Simulation summary

Q: What does AFQMC on cohesion (against r2SCAN) give for BaHg2As2O8 (space group P-1, no. 2)?
A: The auxiliary-field quantum Monte Carlo correction to the cohesive energy is 0.03 eV atom⁻¹.

Q: What does AFQMC on cohesion (against r2SCAN+rVV10) give for BeCu2SiTe4 (space group I-42m, no. 121)?
A: The auxiliary-field quantum Monte Carlo correction to the cohesive energy is -0.18 eV atom⁻¹.

Task: estimate the AFQMC on cohesion (against r2SCAN+rVV10) result for silver indium selenide (space group P3m1, no. 156).
Answer: auxiliary-field quantum Monte Carlo correction to the cohesive energy -0.13 eV atom⁻¹

Task: estimate the AFQMC on cohesion (against r2SCAN) result for wurtzite ZnO (space group P63mc).
Answer: auxiliary-field quantum Monte Carlo correction to the cohesive energy 0.01 eV atom⁻¹

Task: estimate the AFQMC on cohesion (against r2SCAN+rVV10) result for In2AgAsS2 (space group I-4m2, no. 119).
Answer: auxiliary-field quantum Monte Carlo correction to the cohesive energy -0.10 eV atom⁻¹

Task: estimate the AFQMC on cohesion (against r2SCAN) result for GaZn2SbN4 (space group I-4, no. 82).
Answer: auxiliary-field quantum Monte Carlo correction to the cohesive energy 0.05 eV atom⁻¹

Task: estimate the AFQMC on cohesion (against r2SCAN+rVV10) result for AlCd2AgTe4 (space group I-42m, no. 121).
Answer: auxiliary-field quantum Monte Carlo correction to the cohesive energy -0.14 eV atom⁻¹

Task: estimate the AFQMC on cohesion (against r2SCAN) result for MgZnO2 (space group Pmc21).
Answer: auxiliary-field quantum Monte Carlo correction to the cohesive energy -0.03 eV atom⁻¹

Q: What does AFQMC on cohesion (against r2SCAN) give for MoB2O6 (space group Pmn21)?
A: The auxiliary-field quantum Monte Carlo correction to the cohesive energy is -0.11 eV atom⁻¹.

Q: What does AFQMC on cohesion (against r2SCAN) give for NaLiHgO2 (space group Cccm)?
A: The auxiliary-field quantum Monte Carlo correction to the cohesive energy is -0.01 eV atom⁻¹.

Task: estimate the AFQMC on cohesion (against r2SCAN) result for magnesium tetraboride (space group Pnma, no. 62).
Answer: auxiliary-field quantum Monte Carlo correction to the cohesive energy -0.22 eV atom⁻¹

Q: What does AFQMC on cohesion (against r2SCAN) give for B1 scandium nitride?
A: The auxiliary-field quantum Monte Carlo correction to the cohesive energy is -0.18 eV atom⁻¹.

Task: estimate the AFQMC on cohesion (against r2SCAN+rVV10) result for YLiTeSe (space group R3m, no. 160).
Answer: auxiliary-field quantum Monte Carlo correction to the cohesive energy -0.02 eV atom⁻¹

Task: estimate the AFQMC on cohesion (against r2SCAN) result for ZnGe2MoO8 (space group P2, no. 3).
Answer: auxiliary-field quantum Monte Carlo correction to the cohesive energy -0.01 eV atom⁻¹

Task: estimate the AFQMC on cohesion (against r2SCAN) result for BC6N (space group R3m).
Answer: auxiliary-field quantum Monte Carlo correction to the cohesive energy 0.01 eV atom⁻¹

Task: estimate the AFQMC on cohesion (against r2SCAN+rVV10) result for ordered Na0.5Li1.5SrS2 (space group P3m1, no. 156).
Answer: auxiliary-field quantum Monte Carlo correction to the cohesive energy -0.11 eV atom⁻¹

Task: estimate the AFQMC on cohesion (against r2SCAN) result for ordered Ba0.5Ca0.5ZrO3 (space group Imm2, no. 44).
Answer: auxiliary-field quantum Monte Carlo correction to the cohesive energy 0.04 eV atom⁻¹

Q: What does AFQMC on cohesion (against r2SCAN) give for AlGaCuPN4 (space group I-4, no. 82)?
A: The auxiliary-field quantum Monte Carlo correction to the cohesive energy is 0.02 eV atom⁻¹.

Task: estimate the AFQMC on cohesion (against r2SCAN) result for RaZrO3 (space group Pm-3m).
Answer: auxiliary-field quantum Monte Carlo correction to the cohesive energy 0.08 eV atom⁻¹

Task: estimate the AFQMC on cohesion (against r2SCAN+rVV10) result for GaHgTeSeI (space group Cm, no. 8).
Answer: auxiliary-field quantum Monte Carlo correction to the cohesive energy -0.09 eV atom⁻¹

Q: What does AFQMC on cohesion (against r2SCAN+rVV10) give for zincblende beryllium oxide?
A: The auxiliary-field quantum Monte Carlo correction to the cohesive energy is -0.22 eV atom⁻¹.

Task: estimate the AFQMC on cohesion (against r2SCAN) result for AgBS2 (space group I-42d).
Answer: auxiliary-field quantum Monte Carlo correction to the cohesive energy 0.02 eV atom⁻¹

Q: What does AFQMC on cohesion (against r2SCAN) give for YAlB2O6 (space group R-3, no. 148)?
A: The auxiliary-field quantum Monte Carlo correction to the cohesive energy is -0.01 eV atom⁻¹.

Q: What does AFQMC on cohesion (against r2SCAN) give for LiAl(SeO4)2 (space group C2/m)?
A: The auxiliary-field quantum Monte Carlo correction to the cohesive energy is 0.01 eV atom⁻¹.